- BiI2Cl (Imm2, No. 44): DFT (r2SCAN) cell volume per atom 41.7 A^3/atom